Relaxed structures from a DFT study of a Si vacancy near the interface of HfO2 on Si(001)

They can include metastable forms and reference structures, such as a clean host or a free molecule. Learned potentials proposed many of the starting structures, and made any amorphous part.

A periodic cell (H4Hf39O90Si103, charge -4), relaxed in r2SCAN:
236
Lattice="10.8885 0 0 0 10.8885 0 -0.3885 -0.5417 31.6355" pbc="T T T"
H 2.449 7.12 0.1
O 1.195 9.31 0.238
Si 7.575 8.422 0.332
O 1.192 4.317 0.405
Si 5.177 10.612 0.396
Si 0.024 10.468 0.46
Si 2.34 3.151 0.623
Si 7.314 3.121 0.698
Si 5.764 4.984 0.742
Si 10.79 5.281 0.792
Si 1.988 8.155 1.087
Si 1.21 1.297 1.698
Si 9.26 9.325 1.667
Si 6.407 1.27 1.796
Si 9.227 3.927 1.857
Si 6.718 6.786 1.875
Si 3.8 9.41 1.923
Si 3.898 4.186 1.997
Si 0.58 6.904 2.527
Si 7.988 10.801 3.001
Si 10.701 2.574 3.143
Si 2.518 -0.009 3.244
Si 5.273 8.078 3.223
Si 5.184 2.673 3.279
Si 8.082 5.421 3.257
Si 2.44 5.521 3.339
Si 9.723 6.725 4.323
Si 1.12 9.344 4.405
Si 9.354 1.208 4.495
Si 6.716 9.466 4.479
Si 3.917 1.265 4.625
Si 1.223 3.928 4.563
Si 6.669 4.023 4.551
Si 3.914 6.775 4.655
Si 8.233 8.114 5.713
Si 10.788 10.77 5.842
Si 5.355 -0.098 5.908
Si 8.051 2.632 5.878
Si 10.807 5.348 5.905
Si 5.326 5.383 5.934
Si 2.562 8.207 5.913
Si 2.588 2.628 5.968
Si 9.419 4.004 7.249
Si 6.802 6.776 7.159
Si 9.431 9.459 7.249
Si 1.195 1.268 7.27
Si 6.691 1.288 7.278
Si 3.958 4.024 7.311
Si 1.267 6.748 7.274
Si 3.983 9.46 7.286
Si 2.603 -0.064 8.615
Si 8.057 -0.08 8.636
Si 10.774 2.666 8.635
Si 8.08 5.398 8.584
Si 5.396 8.099 8.581
Si 10.77 8.092 8.636
Si 5.329 2.65 8.653
Si 2.614 5.399 8.673
Si 3.931 1.289 10.006
Si 9.419 1.309 9.997
Si 1.236 4.022 10.03
Si 6.717 4.061 9.959
Si 9.42 6.724 10.014
Si 4.034 6.752 9.999
Si 1.267 9.46 9.987
Si 6.677 9.458 10.015
Si -0.08 -0.043 11.326
Si 8.072 2.721 11.322
Si 2.642 8.112 11.34
Si 8.019 8.061 11.35
Si 5.281 -0.065 11.36
Si 2.596 2.65 11.385
Si -0.098 5.391 11.402
Si 5.368 5.367 11.366
Si 6.622 1.41 12.612
Si 9.413 9.467 12.593
Si 4.003 3.994 12.717
Si 1.331 6.732 12.733
Si 1.243 1.295 12.786
Si 9.425 4.034 12.782
Si 6.689 6.704 12.796
Si 3.938 9.461 12.783
Si 8.033 0.025 13.754
Si -0.127 8.122 13.909
Si 5.318 2.662 14.109
Si 2.721 5.372 14.066
Si 5.28 8.055 14.116
Si 2.588 -0.053 14.171
Si -0.07 2.702 14.151
Si 8.057 5.35 14.18
Si 6.719 9.6 15.121
Si 9.267 1.298 15.262
Si 9.537 6.764 15.37
Si 1.147 9.406 15.402
Si 1.369 4.088 15.504
Si 4.006 1.283 15.559
Si 6.637 4 15.575
Si 3.986 6.681 15.612
Si 8.171 8.343 16.355
Si 10.36 10.592 16.496
Si 2.04 7.599 16.584
Si 5.601 -0.024 16.71
Si 7.72 2.27 16.724
Si 0.394 5.874 16.66
Si 2.962 2.962 16.859
Si 5.198 5.178 17.062
O 9.219 9.481 17.185
O 6.675 1.097 17.323
O 7.074 7.638 17.31
O 4.09 3.997 17.602
H 8.431 2.82 17.911
O 10.629 0.423 17.985
H 2.267 8.062 17.976
O 5.059 9.88 17.962
O -0.005 5.428 18.185
O 2.393 2.353 18.294
O 5.791 5.753 18.503
Hf 6.009 8.004 18.945
Hf 9.239 10.246 19.251
Hf 1.005 1.407 19.406
O 7.713 9.015 19.4
O 1.699 10.315 19.543
O 3.94 7.91 19.574
Hf 3.71 10.015 19.678
O 10.595 2.858 19.765
O 8.094 0.908 19.87
O 4.332 1.091 19.918
Hf 10.143 4.886 19.917
O 8.61 6.186 19.864
O 5.968 3.037 20.044
Hf 3.923 3.199 20.12
O 10.107 8.783 20.308
Hf 6.834 4.993 20.403
O 2.476 4.597 20.457
O 8.511 3.799 20.596
O 5.489 9.784 20.646
O 6.523 7.155 20.697
O 10.497 0.405 20.754
Hf 6.253 0.945 20.76
O 2.077 1.997 21.043
O 4.815 5.102 21.015
Hf 3.354 6.657 21.118
Hf 8.368 7.881 21.156
Hf 9.227 2.043 21.335
O 0.341 5.311 21.529
Hf 0.869 9.625 21.464
O 1.525 7.684 21.567
O 2.966 10.107 21.629
O 7.622 9.935 21.9
O 7.346 1.971 22.172
O 4.01 2.946 22.195
Hf 1.676 3.842 22.253
O 4.441 7.694 22.322
O 9.145 6.405 22.437
O -0.224 2.857 22.54
O 6.906 5 22.465
O 5.249 0.553 22.64
Hf 3.202 0.927 22.711
Hf 5.694 9.172 22.748
O 3.032 5.468 22.925
O 10.204 8.785 22.874
Hf 0.171 6.801 22.995
O 1.075 -0.186 23.245
Hf 5.02 4.571 23.184
O 7.4 7.995 23.237
O 9.223 0.801 23.43
O 2.041 2.31 23.672
Hf 8.622 9.786 23.718
Hf 7.841 6.041 24.021
Hf 0.21 1.536 24.089
Hf 6.811 1.531 24.09
O 0.859 5.081 24.066
O 5.982 3.273 24.321
O 1.656 7.767 24.332
O 6.661 10.402 24.421
O 3.307 -0.184 24.474
O 5.738 6.019 24.51
O 4.958 8.642 24.747
O 9.944 6.696 24.852
Hf 2.615 6.021 24.958
O 3.677 4.277 25.115
Hf 1.644 9.627 25.249
O 8.542 4.465 25.256
O 0.238 2.916 25.548
O 5.14 1.395 25.63
O 8.817 9.661 25.717
O 0.732 0.468 25.794
O 7.981 1.56 25.795
Hf 10.528 4.868 25.805
O 7.659 7.1 25.832
Hf 4.758 10.326 25.897
Hf 5.681 7.304 26.083
Hf 4.367 3.03 26.456
O 3.674 6.885 26.467
O 1.426 5.73 26.569
Hf 9.423 7.823 26.58
O 0.333 8.778 26.668
O 3.02 9.551 26.762
Hf 7.829 3.31 26.909
O 5.965 4.173 26.918
O 6.182 9.218 27.058
Hf 7.996 -0.123 27.347
Hf 0.474 1.886 27.379
O 2.496 2.736 27.377
O 9.809 3.466 27.395
O 9.898 6.063 27.549
O 9.799 0.568 27.869
O 4.483 0.331 27.957
O 7.095 1.705 28.073
O 6.099 6.738 28.092
Hf 2.442 6.764 28.158
O 8.918 8.964 28.213
O 1.423 0.283 28.54
O 3.716 5.291 28.636
Hf -0.096 9.783 28.728
O 4.734 2.951 28.796
O 7.84 4.35 28.787
Hf 3.07 9.983 28.826
Hf 5.871 4.904 28.919
O 1.565 8.522 28.993
O 0.533 3.04 29.133
Hf 10.146 4.718 29.094
O 4.166 8.288 29.081
O 6.878 -0.474 29.206
Hf 2.509 3.675 29.204
O 1.259 5.441 29.195
Hf 6.195 8.468 29.203
Hf 5.632 1.165 29.329
O 7.382 7.36 30.42
O 10.242 10.291 30.526
O 4.269 -0.134 30.567
H 7.086 2.279 30.819
O 2.719 2.522 30.806
O 5.299 4.887 30.804
O 9.836 5.233 30.971
O 5.865 8.922 31.441

A periodic cell (H4Hf39O90Si103, charge -4), relaxed in r2SCAN:
236
Lattice="10.8885 0 0 0 10.8885 0 -0.3885 -0.5417 31.6355" pbc="T T T"
O 1.241 9.379 0.175
O 1.13 4.231 0.325
Si 7.572 8.393 0.413
Si 0.086 10.528 0.444
Si 5.266 10.702 0.427
Si 2.334 3.14 0.608
Si 10.789 5.251 0.739
Si 7.393 3.249 0.803
Si 5.77 5.016 0.759
Si 2.212 8.231 0.84
Si 1.158 1.377 1.728
Si 9.26 9.516 1.715
Si 6.455 1.364 1.818
Si 6.634 6.817 1.932
Si 3.838 9.519 1.905
Si 3.898 4.173 1.981
Si 9.206 4.183 2.082
Si 0.91 6.821 2.184
Si 7.927 0.001 3.104
Si 2.493 0.051 3.203
Si 10.657 2.688 3.208
Si 5.242 8.171 3.241
Si 5.164 2.682 3.29
Si 2.486 5.494 3.343
Si 8.018 5.724 3.525
Si 10.315 8.196 3.458
Si 6.833 9.337 4.523
Si 1.102 9.529 4.521
Si 3.877 1.294 4.645
Si 9.317 1.298 4.551
Si 1.075 4.112 4.639
Si 6.612 4.087 4.55
Si 3.9 6.815 4.652
Si 8.618 7.558 5.321
Si 10.686 -0.044 5.948
Si 7.994 2.703 5.909
Si 2.49 8.167 5.935
Si 5.374 10.752 5.878
Si 2.499 2.703 5.971
Si 5.277 5.402 5.971
Si 10.535 5.61 5.951
Si 6.864 6.759 7.084
Si 9.364 9.274 7.114
Si 1.185 1.295 7.304
Si 6.674 1.268 7.268
Si 3.925 4.018 7.323
Si 9.409 4.031 7.282
Si 1.206 6.725 7.323
Si 3.964 9.454 7.258
Si 5.402 8.056 8.518
Si 2.597 -0.073 8.615
Si 8.029 5.383 8.605
Si 8.055 10.717 8.552
Si 5.312 2.63 8.651
Si 10.739 2.66 8.656
Si 2.593 5.385 8.691
Si 10.746 8.116 8.651
Si 3.915 1.281 10.01
Si 9.385 1.25 9.962
Si 1.208 4.014 10.044
Si 6.692 4.036 9.975
Si 4.032 6.743 9.982
Si 9.391 6.72 10.009
Si 6.648 9.438 9.972
Si 1.252 9.461 9.996
Si 5.27 -0.086 11.349
Si -0.099 -0.049 11.331
Si 8.053 2.676 11.311
Si 2.634 8.099 11.334
Si 7.987 8.054 11.34
Si 2.573 2.64 11.393
Si -0.129 5.386 11.406
Si 5.347 5.353 11.371
Si 6.608 1.382 12.615
Si 9.391 9.452 12.587
Si 3.982 3.982 12.725
Si 1.317 6.718 12.729
Si 1.224 1.285 12.795
Si 9.405 4.007 12.775
Si 6.673 6.69 12.796
Si 3.93 9.443 12.782
Si 8.021 0.008 13.766
Si -0.143 8.105 13.907
Si 5.304 2.642 14.11
Si 2.703 5.361 14.076
Si 5.269 8.04 14.125
Si 2.577 -0.068 14.171
Si -0.085 2.692 14.162
Si 8.043 5.33 14.178
Si 6.711 9.581 15.133
Si 9.252 1.285 15.273
Si 9.528 6.743 15.371
Si 1.134 9.392 15.398
Si 1.357 4.077 15.517
Si 3.994 1.264 15.566
Si 6.623 3.983 15.577
Si 3.973 6.667 15.623
Si 8.168 8.323 16.358
Si 10.354 10.579 16.496
Si 2.028 7.591 16.588
Si 5.594 -0.039 16.715
Si 7.704 2.257 16.732
Si 0.385 5.866 16.666
Si 2.955 2.947 16.865
Si 5.189 5.161 17.066
O 9.217 9.463 17.191
O 6.66 1.085 17.337
O 7.078 7.617 17.323
O 4.084 3.98 17.618
H 8.414 2.813 17.917
O 10.63 0.407 17.989
H 2.258 8.065 17.978
O 5.056 9.862 17.971
O -0.013 5.418 18.194
O 2.393 2.338 18.306
O 5.788 5.735 18.509
Hf 6.005 7.989 18.944
Hf 9.239 10.228 19.25
Hf 1.002 1.389 19.408
O 7.709 9.003 19.409
O 3.936 7.894 19.583
O 1.697 10.299 19.552
Hf 3.708 9.998 19.679
O 10.595 2.844 19.773
O 8.097 0.892 19.873
O 4.329 1.075 19.928
Hf 10.142 4.872 19.921
O 8.608 6.174 19.872
O 5.964 3.021 20.047
Hf 3.92 3.182 20.113
O 10.104 8.767 20.314
Hf 6.829 4.98 20.399
O 2.475 4.581 20.465
O 8.507 3.786 20.596
O 6.518 7.141 20.7
O 5.484 9.77 20.656
O 10.496 0.389 20.76
Hf 6.254 0.929 20.759
O 2.077 1.981 21.049
O 4.814 5.089 21.021
Hf 3.356 6.642 21.123
Hf 8.365 7.864 21.155
Hf 9.228 2.031 21.333
O 0.341 5.296 21.537
Hf 0.869 9.61 21.469
O 1.525 7.669 21.578
O 2.966 10.092 21.636
O 7.614 9.927 21.912
O 7.346 1.96 22.169
O 4.013 2.932 22.2
Hf 1.678 3.825 22.256
O 4.439 7.681 22.333
O 9.144 6.394 22.444
O -0.222 2.839 22.547
O 6.903 4.995 22.467
O 5.254 0.542 22.648
Hf 3.206 0.914 22.711
Hf 5.69 9.159 22.753
O 3.036 5.453 22.934
O 10.203 8.772 22.88
Hf 0.171 6.787 22.999
Hf 5.023 4.554 23.186
O 7.396 7.983 23.242
O 1.079 -0.207 23.255
O 9.221 0.785 23.433
O 2.044 2.29 23.676
Hf 8.621 9.77 23.721
Hf 7.833 6.033 24.02
Hf 0.213 1.514 24.087
Hf 6.808 1.516 24.08
O 0.864 5.069 24.071
O 6.006 3.268 24.327
O 1.659 7.753 24.347
O 6.655 10.387 24.438
O 3.317 -0.208 24.479
O 5.729 6.007 24.522
O 4.962 8.619 24.767
O 9.947 6.685 24.858
Hf 2.623 6.005 24.96
O 3.674 4.253 25.119
O 8.544 4.452 25.24
Hf 1.663 9.612 25.261
O 0.245 2.895 25.547
O 5.135 1.389 25.62
O 8.829 9.642 25.721
O 0.74 0.445 25.798
O 7.98 1.539 25.791
Hf 10.522 4.845 25.795
O 7.658 7.081 25.842
Hf 4.781 10.315 25.899
Hf 5.682 7.287 26.104
Hf 4.359 3.012 26.461
O 3.669 6.863 26.492
O 1.423 5.703 26.569
Hf 9.425 7.809 26.583
O 0.344 8.759 26.698
O 3.044 9.542 26.781
Hf 7.807 3.302 26.881
O 5.945 4.176 26.915
O 6.208 9.217 27.069
Hf 8 -0.13 27.343
Hf 0.471 1.861 27.374
O 2.493 2.717 27.383
O 9.787 3.427 27.377
O 9.893 6.034 27.538
O 9.812 0.533 27.869
O 4.501 0.344 27.961
O 7.106 1.706 28.066
O 6.116 6.742 28.123
Hf 2.391 6.722 28.154
O 8.92 8.937 28.228
O 1.429 0.26 28.559
O 3.691 5.289 28.668
Hf -0.083 9.765 28.741
O 4.733 2.953 28.802
O 7.833 4.345 28.763
Hf 3.107 9.974 28.833
Hf 5.86 4.898 28.921
O 1.601 8.505 29
O 0.518 3.013 29.117
Hf 10.101 4.673 29.069
O 6.91 -0.459 29.213
Hf 2.489 3.655 29.206
O 1.22 5.412 29.196
O 4.258 8.355 29.162
Hf 6.268 8.476 29.23
Hf 5.645 1.175 29.33
O 7.42 7.372 30.498
O 10.196 10.317 30.532
O 4.34 -0.088 30.59
O 2.717 2.491 30.795
O 5.329 4.891 30.81
H 7.216 2.395 30.932
O 9.763 5.17 30.944
H 2.416 6.895 31.35
O 5.978 9 31.526

A periodic cell (H4Hf39O90Si103, charge -4), relaxed in r2SCAN:
236
Lattice="10.8885 0 0 0 10.8885 0 -0.3885 -0.5417 31.6355" pbc="T T T"
O 1.427 9.324 0.126
O 1.261 4.127 0.224
Si 7.698 8.312 0.437
Si 0.21 10.393 0.449
Si 5.387 10.635 0.46
Si 2.451 3.032 0.558
Si 0.038 5.143 0.681
Si 2.439 8.167 0.712
Si 7.486 3.111 0.755
Si 5.929 4.94 0.789
Si 1.279 1.259 1.679
Si 9.417 9.335 1.793
Si 6.579 1.259 1.863
Si 9.353 3.962 1.94
Si 4.024 4.08 1.928
Si 3.986 9.425 1.927
Si 1.174 6.723 1.996
Si 6.87 6.706 2.034
Si 10.787 2.564 3.146
Si 8.068 10.779 3.141
Si 2.576 -0.037 3.189
Si 5.245 2.614 3.282
Si 2.596 5.382 3.276
Si 5.367 8.05 3.277
Si 10.614 7.899 3.413
Si 8.312 5.412 3.505
Si 9.371 1.29 4.546
Si 1.006 4.168 4.528
Si 1.146 9.47 4.5
Si 3.869 1.308 4.631
Si 6.662 4.036 4.551
Si 3.906 6.773 4.634
Si 6.798 9.377 4.601
Si 10.004 6.061 5.325
Si 5.325 -0.088 5.917
Si 10.697 -0.068 5.923
Si 8.006 2.687 5.92
Si 2.441 2.763 5.891
Si 2.497 8.157 5.927
Si 5.287 5.399 5.95
Si 8.216 7.917 5.973
Si 9.347 4.267 7.064
Si 0.957 6.791 7.101
Si 6.613 1.344 7.283
Si 1.125 1.376 7.26
Si 3.838 4.079 7.282
Si 6.623 6.817 7.306
Si 3.881 9.512 7.265
Si 9.315 9.497 7.328
Si 10.645 2.834 8.519
Si 2.514 0.012 8.6
Si 5.225 2.714 8.639
Si 7.98 5.421 8.607
Si 2.406 5.483 8.552
Si 5.215 8.154 8.639
Si 7.955 -0.002 8.668
Si 10.708 8.161 8.659
Si 9.336 1.433 9.947
Si 3.856 1.338 10
Si 1.135 4.083 9.981
Si 6.619 4.099 9.973
Si 3.839 6.786 9.974
Si 9.333 6.773 10.007
Si 1.188 9.534 9.994
Si 6.572 9.507 10.021
Si 10.719 0.057 11.296
Si 7.983 2.772 11.334
Si 5.245 5.422 11.337
Si 7.931 8.108 11.344
Si 5.199 -0.015 11.375
Si 2.502 2.71 11.355
Si 10.705 5.436 11.392
Si 2.534 8.168 11.359
Si 6.548 1.453 12.626
Si 9.329 9.537 12.564
Si 3.906 4.044 12.707
Si 1.233 6.778 12.739
Si 1.159 1.362 12.776
Si 9.343 4.084 12.784
Si 6.59 6.75 12.778
Si 3.857 9.503 12.791
Si 7.962 0.073 13.771
Si 10.663 8.176 13.902
Si 5.232 2.71 14.105
Si 2.636 5.42 14.074
Si 5.203 8.098 14.127
Si 2.504 0.001 14.163
Si -0.146 2.755 14.162
Si 7.967 5.403 14.174
Si 6.661 9.628 15.128
Si 9.204 1.339 15.282
Si 9.466 6.799 15.372
Si 1.076 9.443 15.388
Si 1.308 4.123 15.522
Si 3.938 1.313 15.56
Si 6.566 4.036 15.571
Si 3.919 6.715 15.628
Si 8.113 8.371 16.36
Si 10.306 -0.264 16.498
Si 1.975 7.645 16.588
Si 5.543 0.001 16.713
Si 7.644 2.306 16.732
Si 0.334 5.913 16.667
Si 2.912 2.989 16.87
Si 5.146 5.206 17.072
O 9.163 9.512 17.19
O 6.601 1.134 17.335
O 7.019 7.662 17.317
O 4.044 4.02 17.617
H 8.342 2.867 17.924
O 10.604 0.429 17.996
H 2.206 8.13 17.974
O 5.019 9.895 17.967
O -0.046 5.45 18.196
O 2.371 2.36 18.311
O 5.761 5.761 18.516
Hf 5.988 8.005 18.969
Hf 9.23 10.228 19.26
Hf 0.992 1.393 19.413
O 7.711 8.992 19.415
O 1.682 10.304 19.549
O 3.918 7.897 19.586
Hf 3.692 10.001 19.676
O 10.584 2.848 19.778
O 8.083 0.89 19.876
O 4.313 1.077 19.937
Hf 10.129 4.873 19.925
O 8.588 6.167 19.87
O 5.956 3.02 20.041
Hf 3.911 3.182 20.12
O 10.105 8.761 20.311
Hf 6.821 4.979 20.402
O 2.472 4.582 20.475
O 8.498 3.784 20.605
O 5.483 9.764 20.641
O 6.51 7.142 20.718
O 10.488 0.388 20.766
Hf 6.241 0.933 20.757
O 4.811 5.083 21.029
O 2.07 1.981 21.051
Hf 3.353 6.637 21.129
Hf 8.366 7.858 21.161
Hf 9.22 2.028 21.34
O 0.337 5.283 21.539
Hf 0.863 9.6 21.468
O 1.523 7.658 21.582
O 2.958 10.083 21.631
O 7.622 9.897 21.909
O 7.338 1.951 22.173
O 4.017 2.916 22.202
Hf 1.674 3.814 22.263
O 4.43 7.681 22.34
O 9.146 6.377 22.44
O 6.902 4.973 22.471
O 5.256 0.519 22.646
O -0.227 2.827 22.557
Hf 3.207 0.894 22.715
Hf 5.7 9.142 22.753
O 3.044 5.443 22.938
O 10.206 8.753 22.877
Hf 0.173 6.771 23.001
Hf 5.023 4.534 23.195
O 1.085 -0.225 23.255
O 7.404 7.963 23.253
O 9.22 0.768 23.429
O 2.045 2.271 23.673
Hf 8.628 9.75 23.725
Hf 7.84 6.009 24.021
Hf 0.217 1.489 24.086
Hf 6.817 1.493 24.087
O 0.877 5.048 24.068
O 5.997 3.242 24.345
O 1.668 7.733 24.355
O 6.667 10.365 24.43
O 3.331 -0.23 24.485
O 5.737 5.988 24.527
O 4.977 8.593 24.779
O 9.957 6.656 24.853
Hf 2.638 5.988 24.964
O 3.682 4.232 25.113
O 8.561 4.418 25.231
Hf 1.687 9.585 25.272
O 5.16 1.356 25.634
O 0.277 2.863 25.551
O 8.85 9.61 25.719
O 0.747 0.408 25.794
O 8.001 1.51 25.785
Hf 10.537 4.809 25.786
O 7.672 7.045 25.846
Hf 4.799 10.286 25.915
Hf 5.7 7.263 26.121
Hf 4.398 2.998 26.451
O 3.692 6.818 26.51
O 1.439 5.666 26.566
Hf 9.438 7.773 26.582
O 0.358 8.725 26.71
O 3.07 9.509 26.791
Hf 7.825 3.271 26.881
O 5.974 4.167 26.914
O 6.244 9.198 27.066
Hf 8.021 -0.16 27.346
Hf 0.5 1.815 27.375
O 2.534 2.684 27.381
O 9.807 3.376 27.367
O 9.912 5.992 27.526
O 9.841 0.487 27.884
O 4.521 0.311 27.983
O 7.128 1.673 28.058
O 6.158 6.716 28.139
Hf 2.403 6.661 28.163
O 8.924 8.889 28.229
O 1.456 0.208 28.568
O 3.723 5.256 28.723
Hf -0.048 9.71 28.73
O 4.782 2.935 28.802
O 7.866 4.305 28.76
Hf 5.896 4.872 28.939
Hf 3.156 9.925 28.855
Hf 10.124 4.62 29.05
O 1.656 8.449 28.981
O 0.55 2.959 29.106
O 6.956 -0.48 29.219
Hf 2.523 3.597 29.208
O 1.238 5.356 29.186
O 4.359 8.366 29.199
Hf 5.676 1.147 29.345
Hf 6.368 8.442 29.256
O 7.524 7.314 30.512
O 4.446 -0.131 30.642
O 10.232 10.153 30.552
O 2.819 2.364 30.736
H 7.195 2.217 30.876
O 5.484 4.884 30.857
O 9.827 5.084 30.929
H 2.711 6.964 31.175
O 6.104 8.931 31.566

A periodic cell (H4Hf39O90Si103, charge -3, net moment 1 μB), relaxed in r2SCAN:
236
Lattice="10.8885 0 0 0 10.8885 0 -0.3885 -0.5417 31.6355" pbc="T T T"
H 2.45 7.117 0.094
O 1.196 9.311 0.233
Si 7.58 8.421 0.332
O 1.193 4.317 0.401
Si 5.183 10.613 0.396
Si 0.022 10.466 0.46
Si 2.341 3.15 0.614
Si 7.315 3.123 0.689
Si 5.763 4.984 0.737
Si 10.791 5.28 0.786
Si 1.99 8.156 1.077
Si 1.21 1.297 1.688
Si 9.266 9.319 1.672
Si 6.41 1.272 1.789
Si 9.226 3.927 1.848
Si 6.717 6.785 1.869
Si 3.8 9.41 1.915
Si 3.898 4.186 1.989
Si 0.581 6.902 2.513
Si 7.989 10.802 2.989
Si 10.701 2.574 3.13
Si 2.516 -0.008 3.231
Si 8.084 5.423 3.246
Si 5.272 8.078 3.212
Si 5.184 2.674 3.267
Si 2.44 5.521 3.325
Si 9.725 6.732 4.305
Si 1.113 9.347 4.388
Si 9.352 1.21 4.481
Si 1.22 3.93 4.546
Si 6.668 4.026 4.536
Si 6.714 9.468 4.463
Si 3.916 1.266 4.609
Si 3.911 6.777 4.639
Si 8.233 8.116 5.692
Si 10.786 10.773 5.825
Si 5.353 -0.097 5.89
Si 2.586 2.63 5.949
Si 8.048 2.635 5.86
Si 10.803 5.35 5.885
Si 5.323 5.385 5.916
Si 2.555 8.21 5.894
Si 6.799 6.779 7.136
Si 1.192 1.272 7.249
Si 9.415 4.008 7.228
Si 9.427 9.462 7.228
Si 6.687 1.292 7.257
Si 3.954 4.026 7.29
Si 1.262 6.751 7.252
Si 3.978 9.463 7.264
Si 2.6 -0.06 8.594
Si 8.053 -0.077 8.616
Si 5.325 2.652 8.634
Si 10.771 2.67 8.613
Si 8.073 5.399 8.562
Si 5.391 8.101 8.559
Si 10.764 8.095 8.614
Si 2.608 5.402 8.652
Si 6.712 4.062 9.94
Si 3.928 1.292 9.986
Si 9.418 1.313 9.973
Si 1.232 4.024 10.009
Si 9.412 6.726 9.99
Si 4.029 6.754 9.974
Si 1.262 9.463 9.963
Si 6.673 9.459 9.991
Si 5.279 -0.065 11.346
Si -0.081 -0.04 11.311
Si 8.07 2.72 11.307
Si 5.361 5.37 11.349
Si 2.637 8.117 11.321
Si 8.011 8.062 11.335
Si 2.592 2.653 11.371
Si -0.109 5.391 11.383
Si 6.626 1.407 12.6
Si 9.409 9.469 12.575
Si 3.993 4.003 12.704
Si 1.316 6.742 12.707
Si 1.241 1.298 12.772
Si 9.418 4.034 12.768
Si 6.68 6.705 12.781
Si 3.934 9.461 12.767
Si 8.031 0.022 13.765
Si -0.134 8.127 13.917
Si -0.076 2.702 14.144
Si 5.318 2.668 14.104
Si 2.705 5.381 14.063
Si 5.273 8.058 14.113
Si 2.587 -0.053 14.168
Si 8.049 5.349 14.176
Si 6.719 9.589 15.127
Si 9.274 1.297 15.268
Si 9.524 6.761 15.375
Si 1.153 9.406 15.409
Si 1.359 4.083 15.498
Si 4.004 1.287 15.551
Si 6.635 4.004 15.579
Si 3.974 6.691 15.61
Si 8.163 8.338 16.385
Si 10.361 10.591 16.523
Si 2.032 7.598 16.608
Si 5.596 -0.026 16.721
Si 7.722 2.273 16.738
Si 0.382 5.863 16.678
Si 2.954 2.956 16.865
Si 5.188 5.185 17.074
O 9.216 9.478 17.191
O 6.679 1.094 17.315
O 7.053 7.641 17.32
O 4.078 4.001 17.581
H 8.429 2.818 17.927
O 10.619 0.424 18
H 2.243 8.041 18.008
O 5.05 9.885 17.961
O -0.004 5.422 18.198
O 2.377 2.338 18.28
O 5.773 5.755 18.511
Hf 6.002 8.006 18.979
Hf 9.238 10.247 19.278
Hf 1.007 1.41 19.43
O 7.718 9.009 19.403
O 1.696 10.314 19.545
O 3.935 7.911 19.577
Hf 3.706 10.019 19.695
O 10.59 2.856 19.771
O 8.094 0.912 19.879
O 4.339 1.09 19.919
Hf 10.139 4.881 19.94
O 8.606 6.177 19.863
O 5.977 3.035 20.051
Hf 3.936 3.198 20.167
O 10.111 8.777 20.316
Hf 6.84 4.985 20.43
O 2.481 4.593 20.468
O 8.516 3.797 20.627
O 5.496 9.771 20.642
O 6.526 7.148 20.713
O 10.497 0.402 20.766
Hf 6.256 0.935 20.775
O 4.819 5.095 21.034
O 2.085 1.997 21.053
Hf 3.353 6.654 21.133
Hf 8.375 7.879 21.172
Hf 9.226 2.035 21.362
O 0.346 5.312 21.538
Hf 0.87 9.619 21.477
O 1.53 7.681 21.573
O 2.967 10.102 21.635
O 7.633 9.93 21.896
O 7.339 1.964 22.188
O 4.022 2.936 22.218
Hf 1.675 3.845 22.273
O 4.443 7.694 22.328
O 9.148 6.4 22.438
O -0.219 2.859 22.549
O 6.91 4.99 22.483
O 5.245 0.533 22.644
Hf 3.199 0.914 22.735
Hf 5.701 9.167 22.762
O 3.034 5.469 22.933
O 10.21 8.784 22.877
Hf 0.174 6.801 23.007
O 1.084 -0.182 23.248
Hf 5.022 4.573 23.209
O 7.411 7.996 23.242
O 9.234 0.802 23.423
O 2.043 2.311 23.683
Hf 8.627 9.789 23.727
Hf 7.85 6.04 24.034
Hf 0.214 1.536 24.101
Hf 6.808 1.53 24.111
O 0.862 5.08 24.072
O 5.974 3.272 24.349
O 1.655 7.769 24.336
O 6.675 10.399 24.419
O 3.306 -0.187 24.489
O 5.747 6.023 24.517
O 4.966 8.645 24.751
O 9.946 6.696 24.856
Hf 2.617 6.026 24.969
O 3.681 4.284 25.118
O 8.547 4.465 25.262
Hf 1.643 9.623 25.265
O 5.146 1.385 25.637
O 0.244 2.916 25.556
O 8.829 9.663 25.721
O 0.731 0.465 25.8
O 7.991 1.561 25.797
Hf 10.533 4.867 25.814
O 7.665 7.102 25.838
Hf 4.755 10.321 25.915
Hf 5.687 7.306 26.092
Hf 4.38 3.033 26.453
O 3.679 6.891 26.471
O 1.43 5.733 26.575
Hf 9.426 7.822 26.59
O 0.338 8.774 26.682
O 3.019 9.547 26.775
Hf 7.836 3.313 26.919
O 5.972 4.179 26.922
O 6.187 9.218 27.063
Hf 8.002 -0.122 27.354
Hf 0.481 1.887 27.388
O 2.506 2.736 27.375
O 9.815 3.468 27.402
O 9.903 6.062 27.554
O 9.803 0.57 27.876
O 4.484 0.327 27.964
O 7.096 1.704 28.071
O 6.106 6.742 28.096
Hf 2.449 6.769 28.166
O 8.92 8.965 28.218
O 1.425 0.283 28.548
O 3.723 5.294 28.633
Hf -0.093 9.784 28.736
O 4.74 2.952 28.794
O 7.843 4.348 28.793
Hf 3.071 9.983 28.84
Hf 5.877 4.908 28.921
O 1.568 8.524 29.006
O 0.545 3.042 29.136
Hf 10.159 4.72 29.098
O 4.17 8.288 29.088
O 6.882 -0.472 29.21
Hf 2.522 3.676 29.201
O 1.268 5.444 29.2
Hf 6.2 8.471 29.206
Hf 5.635 1.167 29.33
O 7.387 7.359 30.421
O 10.233 10.295 30.53
O 4.273 -0.133 30.572
H 7.095 2.282 30.813
O 2.727 2.519 30.802
O 5.293 4.89 30.803
O 9.836 5.241 30.972
O 5.873 8.924 31.446
